DFT results

Formula & Space group & Theory & Remark & Alloy formation enthalpy from the Cm parent compounds Ga3Al2AsSb4 and Ga3In2AsSb4 [meV per atom] \\
\hline
Ga3AlInAsSb4 & No. 8 & r2SCAN+rVV10 & doubtful: it includes the strain energy of another functional's geometry & 0.284 \\